Sn4TiO10 (No. 113), temperature: 300
functional: DFT-PBEsol
lattice thermal conductivity in its best direction at 300 K by the Boltzmann equation in PBEsol: 6.43 W/(m K)
mean lattice thermal conductivity with one isotope of each element at 300 K by the Boltzmann equation in PBEsol: 6.14 W/(m K)
share of the heat-carrying phonons' scattering that is by four-phonon collisions at 300 K by the Boltzmann equation in PBEsol: 16.0 %
free path beyond which half of the heat is carried at 300 K by the Boltzmann equation in PBEsol: 18.0 nm
lattice thermal conductivity along a at 300 K by the Boltzmann equation in PBEsol: 6.43 W/(m K)
lattice thermal conductivity along b at 300 K by the Boltzmann equation in PBEsol: 6.43 W/(m K)

stannite-type SnZnAg2S4, temperature: 300
functional: DFT-PBEsol
lattice thermal conductivity in its best direction at 300 K by the Boltzmann equation in PBEsol: 1.88 W/(m K)
mean lattice thermal conductivity with one isotope of each element at 300 K by the Boltzmann equation in PBEsol: 1.72 W/(m K)
share of the heat-carrying phonons' scattering that is by four-phonon collisions at 300 K by the Boltzmann equation in PBEsol: 35.1 %
free path beyond which half of the heat is carried at 300 K by the Boltzmann equation in PBEsol: 9.2 nm
lattice thermal conductivity along a at 300 K by the Boltzmann equation in PBEsol: 1.88 W/(m K)
lattice thermal conductivity along b at 300 K by the Boltzmann equation in PBEsol: 1.88 W/(m K)

BaTeS3 (No. 62), temperature: 300
functional: DFT-PBEsol
lattice thermal conductivity in its best direction at 300 K by the Boltzmann equation in PBEsol: 0.76 W/(m K)
mean lattice thermal conductivity with one isotope of each element at 300 K by the Boltzmann equation in PBEsol: 0.63 W/(m K)
share of the heat-carrying phonons' scattering that is by four-phonon collisions at 300 K by the Boltzmann equation in PBEsol: 20.1 %
free path beyond which half of the heat is carried at 300 K by the Boltzmann equation in PBEsol: 3.4 nm
lattice thermal conductivity along a at 300 K by the Boltzmann equation in PBEsol: 0.76 W/(m K)
lattice thermal conductivity along b at 300 K by the Boltzmann equation in PBEsol: 0.56 W/(m K)

Zn2Ge3O8 (No. 212), temperature: 300
functional: DFT-PBEsol
lattice thermal conductivity in its best direction at 300 K by the Boltzmann equation in PBEsol: 10.20 W/(m K)
mean lattice thermal conductivity with one isotope of each element at 300 K by the Boltzmann equation in PBEsol: 10.32 W/(m K)
share of the heat-carrying phonons' scattering that is by four-phonon collisions at 300 K by the Boltzmann equation in PBEsol: 3.8 %
free path beyond which half of the heat is carried at 300 K by the Boltzmann equation in PBEsol: 134.2 nm
lattice thermal conductivity along a at 300 K by the Boltzmann equation in PBEsol: 10.20 W/(m K)
lattice thermal conductivity along b at 300 K by the Boltzmann equation in PBEsol: 10.20 W/(m K)

TiFeCoAl (F-43m), temperature: 300
functional: DFT-PBEsol
remark: without scattering by electrons
lattice thermal conductivity in its best direction at 300 K by the Boltzmann equation in PBEsol: 55.30 W/(m K)
mean lattice thermal conductivity with one isotope of each element at 300 K by the Boltzmann equation in PBEsol: 61.60 W/(m K)
lattice thermal conductivity along a at 300 K by the Boltzmann equation in PBEsol: 55.30 W/(m K)
lattice thermal conductivity along b at 300 K by the Boltzmann equation in PBEsol: 55.30 W/(m K)
lattice thermal conductivity along c at 300 K by the Boltzmann equation in PBEsol: 55.30 W/(m K)

ordered ZnTe0.75Se0.25 (No. 215), temperature: 300
functional: DFT-PBEsol
lattice thermal conductivity in its best direction at 300 K by the Boltzmann equation in PBEsol: 12.92 W/(m K)
mean lattice thermal conductivity with one isotope of each element at 300 K by the Boltzmann equation in PBEsol: 13.30 W/(m K)
share of the heat-carrying phonons' scattering that is by four-phonon collisions at 300 K by the Boltzmann equation in PBEsol: 19.1 %
free path beyond which half of the heat is carried at 300 K by the Boltzmann equation in PBEsol: 263.2 nm
lattice thermal conductivity along a at 300 K by the Boltzmann equation in PBEsol: 12.92 W/(m K)
lattice thermal conductivity along b at 300 K by the Boltzmann equation in PBEsol: 12.92 W/(m K)

SnIn2ZnP4 (No. 121), temperature: 300
functional: DFT-PBEsol
lattice thermal conductivity in its best direction at 300 K by the Boltzmann equation in PBEsol: 38.53 W/(m K)
mean lattice thermal conductivity with one isotope of each element at 300 K by the Boltzmann equation in PBEsol: 40.57 W/(m K)
share of the heat-carrying phonons' scattering that is by four-phonon collisions at 300 K by the Boltzmann equation in PBEsol: 25.8 %
free path beyond which half of the heat is carried at 300 K by the Boltzmann equation in PBEsol: 520.7 nm
lattice thermal conductivity along a at 300 K by the Boltzmann equation in PBEsol: 38.27 W/(m K)
lattice thermal conductivity along b at 300 K by the Boltzmann equation in PBEsol: 38.27 W/(m K)

ZnNa2SiTe4 (No. 121), temperature: 300
functional: DFT-PBEsol
lattice thermal conductivity in its best direction at 300 K by the Boltzmann equation in PBEsol: 1.20 W/(m K)
mean lattice thermal conductivity with one isotope of each element at 300 K by the Boltzmann equation in PBEsol: 0.72 W/(m K)
share of the heat-carrying phonons' scattering that is by four-phonon collisions at 300 K by the Boltzmann equation in PBEsol: 20.0 %
free path beyond which half of the heat is carried at 300 K by the Boltzmann equation in PBEsol: 6.7 nm
lattice thermal conductivity along a at 300 K by the Boltzmann equation in PBEsol: 0.46 W/(m K)
lattice thermal conductivity along b at 300 K by the Boltzmann equation in PBEsol: 0.46 W/(m K)